1. UN2 in Fm-3m: PET-OMat-S (machine-learned potential) formation energy from the elements -1.47 eV/atom
2. Li4Al2GaBSe8 in C2: LDA (remark: doubtful: it includes the strain energy of another functional's geometry) formation energy from the elements -0.89 eV/atom